| Compound | Case | Method | Remark | Harmonic frequency [cm^-1] |
|---|---|---|---|---|
| amorphous SiO2 slab bearing 4.1 OH per square nanometer of surface | band of the umbrella of CH3 bonded to C (one mode per cell) at the reacting site after the step (O)2Hf(NEtMe)2* + H2O → (O)2Hf(NEtMe)(OH)* + HNEtMe (earlier: Hf(NEtMe)4 binds at O-H and loses NEtMe as HNEtMe, then the grafted group loses NEtMe as HNEtMe to another O-H), 1.5 nm² cell | PBEsol | such values missed their lab check in r2SCAN+rVV10; one small patch, and a learned potential made the glass; the product may have lower forms | 1331 |